Computed values

Formula	Symmetry	System	Functional	Remark	Result	experimental value
monoclinic AlGaN4Zn3	Cc	aluminum-site germanium, Ge doping level: 16.7%	DFT (LDA)	-	theoretical max. energy gap near E_F 0.896 eV; theoretical HOMO-LUMO gap 0.000 eV	-
K2FeO6I	Fm-3m	-	DFT-HSE06	not the ground state	theoretical max. energy gap near E_F 1.744 eV; theoretical HOMO-LUMO gap 1.744 eV; highest spin moment of any atom 4.203 μ_B	-
triclinic CuRb2Se4Ta	P-1	copper-site cadmium, 1 in every 4 substituted	DSH	-	theoretical max. energy gap near E_F 2.268 eV; theoretical HOMO-LUMO gap 1.092 eV; net spin magnetization integrated over the cell 1 μ_B; highest spin moment of any atom 0.491 μ_B	-
tetragonal Cl2LiRb	P4/nmm	neutral chlorine self-interstitial, cell size N_atoms = 32	DD-RSH-CAM	doubtful	theoretical max. energy gap near E_F 4.495 eV	-
monoclinic MgS2SeZn2	Cm	neutral magnesium vacancy defect, cell size N_atoms = 36	DD-r2SCANH	-	theoretical max. energy gap near E_F 2.757 eV; theoretical HOMO-LUMO gap 0.000 eV; net spin magnetization integrated over the cell 2 μ_B; highest spin moment of any atom 0.443 μ_B	-
monoclinic Cd3MgS3Se	Cm	neutral cadmium vacancy defect (next to 2 S and 2 Se), cell size N_atoms = 48	DFT-PBEsol	doubtful: the moment doesn't fit the electron count, so bands are partly filled on this k-mesh	theoretical max. energy gap near E_F 1.193 eV; theoretical HOMO-LUMO gap 0.000 eV	-
monoclinic AsH4NaO5	P21/m	oxygen-site nitrogen (next to 1 As and 3 H), N doping level: 5%	HISS	doubtful: the cell isn't fully relaxed	theoretical max. energy gap near E_F 4.080 eV; theoretical HOMO-LUMO gap 4.080 eV; net spin magnetization integrated over the cell 1 μ_B; highest spin moment of any atom 0.599 μ_B	-
Gd6AsO8	P3	middle pair	DFT-HSE06	-	theoretical max. energy gap near E_F 0.291 eV; theoretical HOMO-LUMO gap 0.229 eV; net spin magnetization integrated over the cell 86 μ_B; highest spin moment of any atom 6.906 μ_B	-
Ag4TiSe4	I-4	-	DFT-HSE06	-	theoretical max. energy gap near E_F 1.942 eV; theoretical HOMO-LUMO gap 1.942 eV	-
two-layer pseudowollastonite (monocalcium silicate)	C2/c	silicon-site niobium (site 1 of 2), 1 in every 6 substituted	r2SCAN0	doubtful	theoretical max. energy gap near E_F 3.526 eV	-
NaAgIn2Te4	I-42m	Sn substituting for In, 1 in 10	DFT-HSE06	-	theoretical max. energy gap near E_F 0.494 eV; highest spin moment of any atom 0.090 μ_B	-
triclinic Cu2MgO8P2	P1	-	DFT-r2SCAN	-	theoretical max. energy gap near E_F 2.893 eV; theoretical HOMO-LUMO gap 1.121 eV	-
rhombohedral CdO6SnZn3	R3m	-	ωB97X	-	theoretical max. energy gap near E_F 5.957 eV; theoretical HOMO-LUMO gap 5.957 eV	-
trigonal MgPb2Se3	P-3m1	selenium-site chlorine (site 3 of 4), 1 in every 18 substituted	DFT-HSE06	-	theoretical max. energy gap near E_F 0.468 eV; theoretical HOMO-LUMO gap 0.000 eV	-
rhombohedral Bi6O8S	R-3	bismuth-site germanium, Ge doping level: 16.7%	DFT-PBEsol	-	theoretical max. energy gap near E_F 1.909 eV; theoretical HOMO-LUMO gap 0.000 eV	-
monoclinic Cd5S3Se2	C2	-	DFT-HSE06	-	theoretical max. energy gap near E_F 1.836 eV; theoretical HOMO-LUMO gap 1.836 eV	-
triclinic Cd4S3Te3Zn2	P1	cadmium-site bismuth (site 3 of 4), 1 in every 8 substituted	DFT (LDA)	-	theoretical max. energy gap near E_F 0.287 eV; theoretical HOMO-LUMO gap 0.000 eV	-
orthorhombic InN3Sc2	Pmmm	neutral scandium-on-indium antisite, cell size N_atoms = 48	evGW0@PBEsol	-	theoretical max. energy gap near E_F 1.703 eV; theoretical HOMO-LUMO gap 1.703 eV	-
orthorhombic Al2O5Sn	Cmcm	tin-site vanadium, 1 in every 6 substituted	DFT-HSE06	doubtful	theoretical max. energy gap near E_F 3.141 eV	-
Mg3Ga2O6	R3m	-	revPBE0	-	theoretical max. energy gap near E_F 4.993 eV; theoretical HOMO-LUMO gap 4.993 eV	-
HfSn4S3Se7	P3m1	neutral S-on-Se antisite (site 3 of 7), 45-atom cell	HSE06+D3(BJ)	-	theoretical max. energy gap near E_F 0.950 eV; theoretical HOMO-LUMO gap 0.950 eV	-
layered LiO2Rh	-	-	DFT-HSE06	-	theoretical max. energy gap near E_F 3.419 eV; theoretical HOMO-LUMO gap 3.419 eV	-
tetragonal silver gallium disulfide	-	gallium-site bismuth, 1 in every 8 substituted	DFT (LDA)	-	theoretical max. energy gap near E_F 0.932 eV; theoretical HOMO-LUMO gap 0.932 eV	undoped AgGaS2 (I-42d): band gap 2.56 eV
CuAlSeTe	I212121	neutral Te vacancy, 32-atom cell	HLE17	-	theoretical max. energy gap near E_F 1.510 eV; theoretical HOMO-LUMO gap 1.510 eV	-
trigonal disodium hexafluorotitanate	P-31m	neutral titanium-on-sodium antisite, cell size N_atoms = 27	DFT-HSE06	doubtful: the run may have ended in a false, metastable or unconverged electronic or spin state	theoretical max. energy gap near E_F 3.952 eV; theoretical HOMO-LUMO gap 1.181 eV; highest spin moment of any atom 0.751 μ_B	-
triclinic silicon(IV) oxide	P1	-	PBEsol+SOC	-	theoretical max. energy gap near E_F 5.759 eV; theoretical HOMO-LUMO gap 5.759 eV	SiO2 (hexagonal, P3121): band gap 8.9 eV (direct)
trigonal BaCa2MgO8Si2	P-3	-	HSE03	-	theoretical max. energy gap near E_F 6.658 eV; theoretical HOMO-LUMO gap 6.658 eV	-
tetragonal CsIrO4Rb2	I-4m2	neutral oxygen vacancy defect, cell size N_atoms = 32	DFT-HSE06	-	theoretical max. energy gap near E_F 0.474 eV; theoretical HOMO-LUMO gap 0.093 eV; highest spin moment of any atom 1.608 μ_B	-
monoclinic Ba2O3Zn	C2/c	barium-site lutetium (site 1 of 2), 1 in every 8 substituted	DFT-HSE06	doubtful: the k-mesh, or the interpolation on it, may be too coarse	theoretical max. energy gap near E_F 3.580 eV	-
Li3Ba2NbN4	C2/c	-	r2SCANh	-	theoretical max. energy gap near E_F 3.461 eV; theoretical HOMO-LUMO gap 3.461 eV	-
trigonal HgMgS6Zn4	P3m1	-	DD-PBE0	-	theoretical max. energy gap near E_F 2.110 eV; theoretical HOMO-LUMO gap 2.110 eV	-
orthorhombic MoS3SeW	Pmc21	sulfur-site chlorine (site 3 of 3), 1 in every 12 substituted	r2SCAN-L	-	theoretical max. energy gap near E_F 0.656 eV; theoretical HOMO-LUMO gap 0.000 eV	-